compound; symmetry; case; functional; remark; result
SiF4 adsorbed on Si-terminated Mo5Si3(110); -; -; rev-vdW-DF2; -; "ΔZPE of adsorption 0.02 eV; q_ads (Bader) -0.06 e; ΔΦ upon adsorption (1 adsorbate per 1.01 nm²) -0.03 eV; wavenumber of the stiffest harmonic adsorbate mode 983 1/cm"
Cl diffusion along the Σ7 (321)[-111] symmetric tilt grain boundary in fcc Cu; -; -; RPBE; the same calculation in r2SCAN missed its lab check; segregation energy referenced to the solute's lowest-energy site in bulk Cu (negative values favor segregation) -0.91 eV
dissociation of adsorbed Rh(CH2CHCH2)(CO)2 into adsorbed Rh(CH2CHCH)(CO)2 and H on CO-precovered Rh(211) (7.5 CO per nm²); -; supercell area of 1.07 nm²; harmonic transition-state theory on r2SCAN+rVV10//rev-vdW-DF2; "the same calculation in rev-vdW-DF2 missed its lab check on clean surfaces' barriers; the layer rearranges into a higher form than its reference, and a lower one may exist; the barrier may be too high, as the path starts above the reactants' lowest state; the slab's lower magnetic state isn't used; may be too fast, as any rise to the separated fragments isn't counted"; "log10 k_fwd (s⁻¹) at 200 °C 4.6; log10 k_fwd (s⁻¹) at 300 °C 6.0; log10 k_fwd (s⁻¹) at 400 °C 7.0"
the reaction CHCHCHCHCCHCH* → CHCHCCHCCHCH* + H* on Al/Cu-terminated η2-CuAl(001) (axes b < c < a); -; -; rev-vdW-DF2; this method missed its lab check; energy barrier for the surface reaction from the adsorbed initial state 1.07 eV
As vacancy in the interfacial region of pseudomorphic In0.5Al0.5As on In0.5Ga0.5As(001); -; 2.2 Å from interface 1 on the In0.5Al0.5As side, at a site with 2 Al and 2 In nearest neighbours; HSE; "one site in one model; this method missed its lab check"; isotropic hyperfine coupling constant A_iso of the 27Al nucleus with the most spin density, charge state 0 461.3 MHz
regular Si-Si bond with 2 added H atoms near the SiO2/Si0.75Ge0.25(001) interface, Si0.75Ge0.25 strained to Si; -; in the Si0.75Ge0.25, 1.5 Å away from interface 1; TASK; "one site in one model; one charge is only metastable; the same calculation in HSE06 missed its lab check"; Et − Ev (+2/+1), Si0.75Ge0.25 -1.92 eV
α-alumina; #167; F–Mg defect pair (FO–MgAl), charge -1, spin 1/2, about C1 symmetry, nucleus: Al with 5 O at 1.83 to 2.04 Å, with the most spin; r2SCAN on HSE06 geometries; "this charge is never the stable one; the isotropic part lacks core polarization"; "²⁷Al isotropic hyperfine coupling constant 788 MHz; ²⁷Al anisotropic hyperfine constant b (A∥ = a + 2b) 28.1 MHz"
O vacancy near the interface of the (001) face of monoclinic HfO2 on amorphous SiO2; -; 2.2 Å into the amorphous SiO2 from interface 1, total charge 0, reaction: among the atoms of Si-Si + HCl, a step that breaks Si-Si and Cl-H and forms Hf-Cl, Hf-O, Si-Cl, Si-O and Si-H; RPBE; "one path at one site in one model; not checked against measurements"; reaction energy, ΔE -1.17 eV
4H-silicon carbide; -; S on the Si site (SSi), 4H polytype, charge -1, spin 1/2, on the quasi-cubic site of Si, about Cs symmetry, nucleus: Si with 4 C at 1.88 to 1.89 Å, 3.47 Å from the atom with the most spin, mean of 2 alike; PBEsol on HSE06 geometries; "rough, as it's sensitive to the k-mesh; the isotropic part lacks core polarization"; "isotropic HFCC of ²⁹Si -13.9 MHz; anisotropic ²⁹Si hyperfine constant b (A∥ = a + 2b) -0.16 MHz"
HfF4(100) + 1 HfF4 unit; -; ligand transfer F* + BCl3 → Cl* + BFCl2, which hands Cl to the added Hf atom (originally bonded to 6 F), 1.52 nm² supercell; ωB97M-V//r2SCAN+rVV10; not checked against measurements; "energy of the most stable bound state found, relative to the separated reactants -1.25 eV; energy of the separated products relative to the most strongly bound state found 0.89 eV"
a bilayer of SnSSe (Se-Sn-S from the bottom) on SnSe2 in AbC BaC stacking; -; sites lettered from the bottom, anions in capitals, strained to a common lattice; r2SCAN+rVV10; not checked against measurements; theoretical E_gap 0.94 eV
wurtzite zinc oxide; #186; Cu–Li defect pair (Cu_Zn–Li_i), net charge 0 e; r²SCAN; such values missed their lab check, which had only other elements; "ΔEB(Zn 2p) relative to the perfect crystal (initial state, mean of 3 atoms 3.1 Å from the defect centre) 0.21 eV; ΔEB(Zn 2p) relative to the perfect crystal (initial state, mean of 2 atoms 3.3 Å from the defect centre) 0.15 eV; initial-state Zn 2p BE shift vs. pristine bulk (one atom at 3.5 Å from the defect center, lower-valued of 2 distinct environments there) -0.03 eV; initial-state Zn 2p core-level binding energy shift relative to the pristine crystal for an atom 3.5 Å from the defect center (higher value of 2 inequivalent site types at that distance) 0.35 eV"